Calculated properties

- In₅Np₂Cl₁₂ in C2/m: r²SCAN+U magnetic moment 0.4 μ_B/atom
- La₄Cu₂ZnMoO₁₂ in C2/m: r²SCAN+U magnetic moment 0.0 μ_B/atom
- Ce₂Os₂Si₂C in C2/m: r²SCAN magnetic moment 0.3 μ_B/atom
- Fe₂Pd₆Al in Fmmm: r²SCAN magnetic moment 0.9 μ_B/atom